Simulation summary

Calculations on ordered In₀.₅Al₀.₅N (No. 166) (biaxial ε∥ = -0.5%, (0001) plane) with PBEsol yield a lattice strain Δd/d0 of the (0001) planes of 0.202 %.

With r2SCAN+D3(BJ), we obtain for MoReS₂Se₂ (No. 187) (biaxial ε∥ = +1%, (0001) plane) a lattice strain Δd/d0 of the (0001) planes of -0.905 %.

Calculations on W₂Mo₅N₇ (No. 187) (biaxial ε∥ = +3%, (0001) plane) with r2SCAN yield a lattice strain Δd/d0 of the (0001) planes of -1.795 %.

Calculations on RuCo₃GeSi₃ (No. 146) (biaxial ε∥ = -0.75%, (0001) plane) with PBEsol (remark: doubtful) yield a lattice strain Δd/d0 of the (0001) planes of 0.633 %.